First-principles data

Calculations on neutral interstitial Si in CaSi6Sr9 [C2/m] (supercell size: 32 atoms, reference: pure elements) with PBEsol yield a defect formation energy of 0.7 eV.